First-principles data

## Na2Sb4O11 (R-3c), -1% biaxial strain in the (10-10) plane
DFT (PBEsol) results
energy relative to the unstrained cell: 1.867 meV/atom
mean in-plane stress, positive in tension: -2.441 GPa

## TiSc₃O₆ (P6̄2m, No. 189)
WC results
density of states within about 0.2 eV of the Fermi level: 0.478 states/eV per atom
spin polarisation near the Fermi level: 52.98 %
largest spin moment on one atom: 0.371 μB